Simulation summary

When Rh5Ga2Sb [Pbam] is calculated with DFT-r2SCAN, the ρλ product along the least favorable axis is 23.5 ×10⁻¹⁶ Ω m² and the spin polarization of the current is 2 %.
We ran DFT-r2SCAN on Pd12AgAl3 [P4/mmm, No. 123] and found that its ρλ product along the least favorable axis is 14.2 ×10⁻¹⁶ Ω m².